Simulation summary

With HSE06 ΔSCF on r2SCAN geometries, we obtain for Zr on Y's site next to Zr on Y's site in cubic Y2O3 (space group Ia-3) (charge 0, on the Y site with 6 O at 2.25 to 2.33 Å, atom: Zr with 6 O at 2.11 to 2.43 Å, part of the defect) (remark: such values missed their lab check, which had only other elements) a Zr 3d core-level shift with respect to Zr_Y in the +1 charge state of -1.58 eV.

Calculations on a Zr atom (bonded to 5 O at 2.17 to 2.34 Å; bonded to the added O; 2.5 Å into the orthorhombic Hf0.5Zr0.5O2 from the electrode's outer plane that the polarization points towards) at interstitial O (1.4 Å outside the electrode's outer plane that the polarization points towards) in a stack of TiN(111)–Hf0.5Zr0.5O2–TiN(111) sandwich structure with Hf0.5Zr0.5O2 in the orthorhombic phase with r2SCAN ΔSCF (remark: atoms' shifts narrowly missed their lab check; one small model of the interface; the stack's own moments are left out; without the defect, a final state screened by an electron from the metal, up to 1 eV under the poorly screened one; a final state screened by an electron from the metal, up to 1 eV under the poorly screened one) yield a Zr 3d BE shift vs. the same atom without the defect of 0.33 eV.

With PBEsol ΔSCF on r2SCAN geometries, we obtain for a Zr dopant on an Al site complexed with a Ca dopant on an Al site in α-alumina (charge 0, atom: Zr with 6 O at 2.02 to 2.08 Å, part of the defect) (remark: such values missed their lab check, which had only other elements) a Zr 3d core-level shift with respect to Zr_Al in the +1 charge state of -0.67 eV.

With HSE06 ΔSCF on r2SCAN geometries, we obtain for P on Si's site next to a vacancy of Zr in ZrSiO4 (space group I41/amd) (charge -1, atom: Zr with 7 O at 2.08 to 2.22 Å, 3.5 Å from the defect) (remark: such values missed their lab check, which had only other elements) a ΔBE(Zr 3d) vs. defect-free bulk of -0.03 eV.

Calculations on a Zr atom (bonded to 6 O at 2.03 to 2.22 Å; 3.3 Å from the defect's centre; 3.7 Å into the amorphous ZrO2 from the interface) at an O vacancy (charge -2; 4.2 Å into the amorphous ZrO2 from the interface) in a stack of amorphous ZrO2 on amorphous Al2O3 with PBEsol ΔSCF on HSE06 geometries (remark: atoms' shifts narrowly missed their lab check; one small model of the interface) yield a Zr 3d chemical shift from the average binding energy in the bulk-like region of the amorphous ZrO2 in the absence of the defect of -1.55 eV, an initial-state contribution to the Zr 3d core-level shift relative to the mean line position inside defect-free amorphous ZrO2 of -0.81 eV and a final-state contribution to the Zr 3d core-level shift relative to the mean line inside defect-free amorphous ZrO2 of -0.74 eV.

Calculations on a Zr atom (bonded to 6 O at 2.12 to 2.29 Å; 2.1 Å from the defect's centre; 1.4 Å into the orthorhombic Hf0.5Zr0.5O2 from the interface) at an O vacancy (charge -1; spin moment 1 μB; at the interface) in a stack of o-Hf0.5Zr0.5O2(100) on a-Al2O3 with PBEsol ΔSCF on HSE06 geometries (remark: atoms' shifts narrowly missed their lab check; one small model of the interface; the alloy is an ordered stand-in; the mean of any spin-split line) yield a Zr 3d binding-energy shift relative to the defect-free orthorhombic Hf0.5Zr0.5O2 mean line of -1.79 eV.

Calculations on a Zr atom (bonded to 1 H at 1.90 Å and 6 O at 2.16 to 2.30 Å; bonded to the added H; 1.3 Å into the orthorhombic Hf0.5Zr0.5O2 from the interface) at an O vacancy with added 2 H (charge -2; 0.1 Å into the amorphous SiO2 from the interface) in a stack of orthorhombic Hf0.5Zr0.5O2(100) on amorphous SiO2 with PBEsol ΔSCF on HSE06 geometries (remark: atoms' shifts narrowly missed their lab check; one small model of the interface; the alloy is an ordered stand-in) yield a Zr 3d binding-energy shift relative to the defect-free orthorhombic Hf0.5Zr0.5O2 mean line of -1.72 eV, an initial-state ΔE_B of Zr 3d relative to the mean line in orthorhombic Hf0.5Zr0.5O2 without the defect of -1.40 eV and a core-hole screening contribution to the Zr 3d BE shift, referenced to the average over interior sites of defect-free o-Hf0.5Zr0.5O2 of -0.32 eV.

Calculations on a Sr dopant on a Hf site complexed with a C dopant on an O site in HZO (space group Pc) (polar orthorhombic phase, Hf and Zr in alternate (001) planes, charge 0, on the O site with 2 Zr at 2.04 to 2.16 Å and 1 Hf at 2.13 Å, atom: Zr with 6 O at 2.03 to 2.29 Å and 1 C at 2.12 Å, 2.1 Å from the defect) with HSE06 ΔSCF on r2SCAN geometries (remark: such values missed their lab check, which had only other elements) yield a ΔBE(Zr 3d) vs. defect-free bulk of -1.24 eV.